First-principles data

tantalum carbide (100) (Fm-3m) deposited on Ga3PO7(11-20) (R3m) | r2SCAN+rVV10 | dipole potential step across the interface -0.93 eV
P63/mmc Ta2AlC(0001) on P21 HfZrO4(001) [ferroelectric hafnia (100)] | r2SCAN+rVV10 | dipole potential step across the interface 0.85 eV